Simulation summary

1. monoclinic Ta2PdS6 (space group C2/m), Ir_{Ta}, 1 in 6: r²SCAN+D3(BJ)+SOC substitutional energy 3.9 eV